CaB2C2 in Pnnm was studied in HISS, where its computed minimum direct energy gap equals 1.298 eV.
Within PBEsol, InSc4N5 in I4/m is found to have a Debye temperature (elastic) of 757.2 K.